Simulation summary

compound  symmetry  system  measured  theory  remark  result
CsSeO₄  P1̄  -  -  HISS  -  computed lowest direct bandgap 7.170 eV; Hill-averaged shear modulus GH 5.72 GPa; Young's modulus (Voigt–Reuss–Hill average) 14.65 GPa; Poisson's ratio (Voigt–Reuss–Hill average) 0.280; longitudinal sound velocity vl (polycrystalline) 2.288 km/s; aggregate shear-wave velocity VS 1.265 km/s
Sr₂MoWO₆  P1̄  -  -  r2SCAN  -  DOS within ~0.4 eV of EF 0.358 states/eV per atom; highest Γ-point phonon frequency of the simulation cell 716.9 1/cm
Ba₃Cu₂O₅  Immm  -  -  r2SCAN  -  a-axis length 3.809 Å; lattice parameter b 4.066 Å; unit-cell parameter c 20.96 Å; mass per unit volume 6.334 g/cc; ⟨dNN⟩ 2.183 Å
In₅N₂P₂As  Imm2  -  -  PBEsol  -  Hill-averaged shear modulus GH 32.49 GPa; Young's modulus (Voigt–Reuss–Hill average) 86.24 GPa; Poisson's ratio (Voigt–Reuss–Hill average) 0.327; Vickers hardness (empirical model) 4.905 GPa; longitudinal sound velocity vl (polycrystalline) 4.688 km/s; aggregate shear-wave velocity VS 2.375 km/s
MgHg₃S₄  P3m1  applied [11̄00]–[0001] shear of +2.25%  -  r2SCAN  -  strain energy 0.536 meV/atom; shear stress 0.304 GPa
B₅N₄Sb  Imm2  fixed B₅N₄As cell  -  LDA  -  DOS within ~0.2 eV of EF 0.105 states/eV per atom
Fr₂RbBiH₆  Fm3̄m  -  -  PBEsol  -  electron effective mass m* 0.46 m₀
YLu₃Zr₂P₆  Amm2  (010) in-plane biaxial strain of -1.5%  -  r2SCAN  -  atomic volume 19.7 Å^3/atom
hcp Fe  P63/mmc  +0.75% biaxial strain in the (11-20) plane  -  PBEsol  without LO-TO splitting  maximum zone-center phonon frequency (no LO-TO splitting) 327 1/cm
Y₂In₂Se  R3̄m  -  -  TM  -  DOS within ~0.2 eV of EF 0.270 states/eV per atom
NaLiSe  P4₂/mmc  -  -  SCAN+rVV10  -  computed energy gap 3.17 eV
LuTiNO₂  I2₁2₁2₁  -  -  HISS  -  frequency of the lowest Γ-point optical mode (negative values denote imaginary frequencies) 13.54 1/cm
ZrMo2O8  Pmn21  +2% uniaxial strain along [001]  -  DD-RSH-CAM  -  computed energy gap 6.47 eV
ScGe  Cmcm  -  -  BLYP  -  atomic volume 20.3 Å^3/atom
Rb2BaThSe4  P2/m  -  -  HISS  -  computed lowest direct bandgap 2.991 eV
Mg₂SiO₄  Imma  -  Mg2SiO4 (forsterite, Pnma): band gap = 8.8 eV  SCAN0  -  computed energy gap 7.05 eV
TaNbMn  Imma  -  -  r2SCAN  -  atomic volume 16.2 Å^3/atom
Ga₃AlP₂Sb₂  R3m  uniaxially strained by +2.4% along [112̄0]  -  PBEsol  -  frequency of the lowest Γ-point optical mode (negative values denote imaginary frequencies) 38.51 1/cm
Nb₃NiMo₄  P4/mmm  -  -  PET-OMat-S (machine-learned potential)  -  frequency of the lowest Γ-point optical mode (negative values denote imaginary frequencies) 62.23 1/cm
BaTiS₃  C2/m  -  -  r2SCAN  -  frequency of the lowest Γ-point optical mode (negative values denote imaginary frequencies) -168.4 1/cm
MgRbCl3  Pm-3m  -  -  PBEsol  without LO-TO splitting  maximum zone-center phonon frequency (no LO-TO splitting) 277 1/cm
Cu₂P  Fm3̄m  -  -  PET-OMAD-S (machine-learned potential)  without LO-TO splitting  maximum zone-center phonon frequency (no LO-TO splitting) 289 1/cm
WNi₂  Immm  -  -  r2SCAN  without LO-TO splitting  maximum zone-center phonon frequency (no LO-TO splitting) 266 1/cm
YVO4  Cmcm  -  YVO4 (I41/amd): density = 4.22 g/cm³ (298 K)  r2SCAN  -  mass per unit volume 3.780 g/cc; ⟨dNN⟩ 1.798 Å; a-axis length 5.789 Å; lattice parameter b 8.633 Å; unit-cell parameter c 7.167 Å; closest interatomic contact involving vanadium 1.675 Å